Within HSE06 on r2SCAN geometries, an O atom (bonded to 1 In, 1 Ga and 2 Zn; 3.70 Å from the defect) at interstitial H (charge -1; as a hydroxyl; nearest metals Zn at 2.4 Å, In at 2.7 Å, In at 2.8 Å, Ga at 2.9 Å and In at 3.1 Å) in amorphous indium gallium zinc oxide with an atomic ratio of In:Ga:Zn = 2:2:1 (remark: such values missed their lab check; a learned potential made the glass; metals trap two of the electrons, and in HSE06 such forms are almost never as stable as charge +1) is found to have a ¹⁷O quadrupole coupling C_Q (eQV_zz/h) of 4.01 MHz.
bulk ferroelectric Hf0.5Zr0.5O2 (Pca2_1) (ordered alloy, at -1% biaxial strain in its (111) plane) was studied in r2SCAN+rVV10 (remark: not checked against measurements), where its spontaneous polarization normal to (111) (counted from cubic fluorite) equals 33.8 μC/cm².
Within DLPNO-CCSD(T)/CBS//B3LYP-D4 plus ωB97M-V/SMD solvation with no outer waters and a literature proton hydration energy, the aqueous equilibrium [WOF3(OH)(H2O)] ⇌ [WO2F3(H2O)]⁻ + H⁺ (remark: the same calculation in ωB97M-V/SMD missed its lab check; the method's mean absolute error on like measurements is 4.4 log units) is found to have a pKa value at 25 °C of -5.4.
the MgO(100)-supported Co_2 cluster (bare support) (lowest-energy flat-lying configuration) was studied in r2SCAN+rVV10, where its shortest intracluster Co–Co distance equals 2.18 Å, its shortest bond length to surface O equals 1.94 Å, its cluster charge by Bader (QTAIM) partitioning equals -0.20 e, its cluster-projected net spin moment, Hirshfeld scheme equals 4.0 μ_B and its E_adh, frozen free-cluster reference (positive = bound) equals 2.09 eV.
wurtzite Al0.75Sc0.25N with Ge on 12.5% of the cation sites and compensating vacancies on 4.17% of the cation sites (stress-free, one quasi-random Al28Sc12Ge6N48 cell, lowest unconstrained path found for polarization reversal in 48 formula units) was studied in PBEsol (remark: not checked against measurements), where its ferroelectric switching barrier equals 57.9 meV per formula unit.
Within r2SCAN+rVV10//rev-vdW-DF2, AlH(CH3)I* on Al-terminated Al3Ti(110) (remark: the same calculation in rev-vdW-DF2 missed its lab check on binding energies) is found to have a harmonic Gibbs free energy of adsorption at 10 Pa and 200 °C of -0.75 eV, a harmonic Gibbs free energy of adsorption at 10 Pa and 300 °C of -0.48 eV and a harmonic Gibbs free energy of adsorption at 10 Pa and 400 °C of -0.21 eV.
the reaction hfac* → CHC(CF3)O* + CF3CO* on Ru(0001) (hfac: hexafluoroacetylacetonate) was studied in harmonic transition-state theory on RPBE//rev-vdW-DF2, where its log10 of the forward rate constant in s⁻¹ at 200 °C equals 8.8, its log10 of the forward rate constant in s⁻¹ at 300 °C equals 9.7, its log10 of the forward rate constant in s⁻¹ at 400 °C equals 10.3 and its log10 of the backward rate constant in site⁻¹ s⁻¹ at 300 °C and unit coverages equals 5.5.
A Fe interstitial defect (Fe_i) in rutile tin(IV) oxide was studied in HSE06 (remark: this charge state isn't settled), where its shortest Fe–O separation, defect charge +3 equals 1.88 Å and its shortest Fe–O separation, defect charge +2 equals 1.91 Å.
Within LAK on r2SCAN geometries, an O atom (bonded to 1 In and 3 Ga; 3.75 Å from the defect) at interstitial H (charge +1; as a hydroxyl; nearest metals In at 2.7 Å, In at 2.7 Å, In at 2.7 Å, Ga at 3.0 Å and In at 3.3 Å) in amorphous oxide of In and Ga in the atomic ratio 1:1 (remark: such values missed their lab check; a learned potential made the glass) is found to have a ¹⁷O quadrupole coupling C_Q (eQV_zz/h) of -3.25 MHz.
Within r2SCAN, an In atom (with a share of the trapped electrons; neighbours O at 2.13, 2.17, 2.21 and 2.27 Å; nearest metal In at 2.76 Å; 2.05 Å from the defect) at an O vacancy (charge 0; the missing O was bonded to 4 In; nearest metals In at 2.0 Å, In at 2.1 Å, In at 2.5 Å, In at 2.5 Å and Ga at 3.5 Å) in amorphous InGaZnO4 of low density (5.53 g/cm³) (remark: not checked against measurements; a learned potential made the glass; with the core hole its sign may differ) is found to have an In 1s binding energy shift without final-state effects, relative to the In average in the defect-free film of 0.60 eV and an initial-state chemical shift of the In 1s XPS binding energy from the same atom's defect-free value of 0.18 eV.
non-polar orthorhombic (Pbcn) HfO2 with Ti on 6.25% of the cation sites (clamped to the polar phase's (111) plane at +2% biaxial strain, in its own lowest orientation, one quasi-random Hf30Ti2O64 cell) was studied in PBEsol (remark: not checked against measurements), where its calculated band gap E_g (counting any defect levels) equals 3.48 eV.
the aqueous cleavage of the Si-O bond of SiH-O at a corner of the cage Si4O6, whose other corners bear H (a cluster model of hydrogen silsesquioxane) by F⁻ (3 additional explicit H₂O, etchant at 1 mol L⁻¹, associative reaction path) was studied in r2SCAN-D4/SMD//B3LYP-D4 (remark: this method missed its lab check; rough, as its top isn't a saddle), where its Gibbs energy of activation at 25 °C taken as the largest increase from the reactants or any preceding minimum equals 40.8 kJ/mol and its log10 of the pseudo-first-order Eyring rate constant per bond in s⁻¹ at 25 °C and 1 mol/L etchant equals 5.7.
CH2Cl → CH2 + Cl (gas phase) was studied in PBE0-D3(BJ)//ωB97X-D3(BJ) (remark: not checked against measurements), where its bond strength (BDE, 0 K) equals 4.12 eV.
the asymmetric 61.9° grain boundary (1 -5 5)/(-7 -1 1) (Σ17) in fcc Ir was studied in PBEsol + Landauer transport (remark: the same calculation in r2SCAN missed its lab check), where its resistance-area product equals 0.475 fΩ m², its average electron reflection coefficient, incident from the (1 -5 5) grain equals 49.0 %, its average electron reflection coefficient, incident from the (-7 -1 1) grain equals 49.6 % and its G/A (Landauer) equals 1.038 ×10¹⁵ S/m².
Within transition-state theory on HSE06-D3(BJ)//r2SCAN+rVV10, the reaction [C4H9S]* + HfCl4 → Cl* + [C4H9S]HfCl3 at a full inhibitor layer of butanethiol (bound by BuSH + OH* → C4H9S* + H2O; 3.0 per nm²), less one molecule per cell, on hydroxylated monoclinic ZrO2 (-111) surface with a bridging OH density of 4.5 nm⁻² (surface cell area 1.33 nm², p = 10 Pa) (remark: not checked against measurements; from a constrained structure, not a true saddle; the adsorbed product is only the whole precursor, with a bridging ligand; the products lie above the transition state; the top may be a constrained point on the way into the layer; with estimated vibrations) is found to have a log₁₀ of the net reaction rate per surface site (s⁻¹) at 150 °C, side reactions ignored of -24.3, a log₁₀ of the net reaction rate per surface site (s⁻¹) at 250 °C, side reactions ignored of -15.9 and a log₁₀ of the net reaction rate per surface site (s⁻¹) at 350 °C, side reactions ignored of -10.2.
A surface Ni atom (bonded to 4 Si, and to C of the adsorbate; level with the adsorbate-free surface's top heavy atom) beside reacted CF3COOH (split into OH (on Si) and C2F3O (on Ni and Si)) on clean NiSi(010) (Pnma setting, b the shortest axis) (surface coverage 0.89 nm⁻²) was studied in RPBE ΔSCF on r2SCAN+rVV10 geometries (remark: its lab check passed, but had no case like this; the thin slab distorts; the surface is metastable, as it has a lower form; other products may be lower), where its XPS chemical shift of Ni 2p3/2 from the substrate component equals -0.68 eV.
Within r2SCAN with semicore states, an O atom (bonded to 3 Ga at 1.86 to 1.94 Å) in amorphous oxide of In and Ga in the atomic ratio 1:2 (no defects, quench #2) (remark: such values missed their lab check; a learned potential made the glass) is found to have a ¹⁷O quadrupole coupling C_Q (eQV_zz/h) of 5.28 MHz.
the gas-phase reaction GaMe2(iPr-amd) → GaMe2 + iPr-amd (iPr-amd: N,N'-diisopropylacetamidinato) was studied in CCSD(T)//PBE0-D3(BJ) (remark: not checked against measurements), where its bond dissociation enthalpy (BDE) at 298 K equals 426.3 kJ/mol.
Within ωB97X-D3(BJ), the formation of CuH(acac) and AlH2(acac) from Cu(acac)2 and AlH3 by gas-phase ligand exchange (acac: acetylacetonate) is found to have a d(Cu–H) of the new bond in the first product of 1.50 Å, a Cu-H Mayer BO (bond formed, product 1) of 0.94, a Hirshfeld partial charge on the Cu atom of the first product of 0.52 e, a length of the newly formed Al–O bond in the second product of 1.84 Å, a Mayer bond order (MBO) of the newly formed Al–O bond in the second product of 1.38 and an Al Hirshfeld charge (product 2) of 0.41 e.
copper incorporated on the nickel sublattice at the Σ5 (310) symmetric tilt grain boundary about [001] in CsCl-type NiAl (1.29 at/nm² of solute) was studied in r2SCAN + Landauer transport (remark: this method missed its lab check on pure metals' clean boundaries; may not be converged), where its additional specific resistance due to the solute equals 0.001 fΩ m², its resistance-area product equals 0.575 fΩ m², its mean reflection coefficient for electrons equals 36.5 % and its G/A (Landauer) equals 0.6352 ×10¹⁵ S/m².
The reaction pyrrole → C4H4N* + H* (by C-H scission, on the surface's metal atoms) on bare (100) face of TiN (slab cell with a surface area of 1.16 nm²) was studied in optB88-vdW//r2SCAN+rVV10 (remark: r2SCAN+rVV10 missed its lab check on barriers), where its transition-state energy relative to the adsorbed state equals 1.72 eV and its transition-state energy referenced to the reactants at infinite separation equals 0.95 eV.
defect complex of an oxygen vacancy and an added hydrogen atom near the a-HfO2/a-InGaZn4O7 heterointerface (depth in a-InGaZn4O7 = 1.8 Å, relative to interface 1) was studied in HSE06 (remark: one site in one model; shallow levels aren't counted; the passivant doesn't stay bonded at the defect), where its Fermi-level-independent charge state in the band gap of amorphous InGaZn4O7 equals 3 e.
The vacancy-mediated jump of one Cu solute atom into an adjacent vacant Al site in aluminium (Al) in Fm-3m (jump vector (0, 0.5, 0.5) in fractional coordinates, jump length 2.83 Å) was studied in PBEsol + a wind-force scattering model (remark: the same calculation in r2SCAN missed its lab check), where its electron-wind coefficient K = Z*_wind ρ for current along the jump (negative for a push along the electron flow) equals -93 μΩ-cm.
Within r2SCAN on r2SCAN+rVV10 geometries, a vacancy of Ga paired with O in place of N at the 180° domain wall on (21-30) in wurtzite GaN (an IDB* with a kink every 2½ cells, whose step moves those kinks, charge -2, defect at (0.333, 0.667, 0) and (-0.333, 0.333, 0) of the non-polar parent's cell, one defect per 87 Å² of wall) (remark: not checked against measurements; uncorrected for its images' field, which can attract the wall) is found to have a binding energy of the defect to the domain wall, positive for attraction of 0.583 eV and an absolute difference in defect energy between the two domains of 0.000 eV.